KCd4P3 (space group #166), substitutional Ag impurity at the Cd site (3-fold site), 25% Ag doping, -3% biaxial strain in the (0001) plane | AM05 (remark: doubtful) | net spin moment of the cell: 0.001 μB | largest spin moment on one atom: 0.000 μB
TaW (010) (space group #65), 6.9 Å thin film | PBE | surface energy: 2.82 J/m2